When CoCu [P4/nmm] is calculated with PET-OMat-S (machine-learned potential), the volume is 11 Å^3/atom.
We ran LDA on ruthenium monosilicide [F-43m] (remark: doubtful: it includes the strain energy of another functional's geometry) and found that its ΔE (vs. P213 phase) is 1067 meV atom⁻¹.
When Al3As2Ga2P3 [Imm2] is calculated with PBE, the heat of formation is -0.5 eV atom⁻¹.
When Be2Si [Fm-3m] (+1% biaxial strain in (001), no Poisson relaxation) is calculated with SevenNet-l3i5 (machine-learned potential), the elastic strain energy is 1.554 meV atom⁻¹ and the mean in-plane stress (negative in compression) is 1.978 GPa.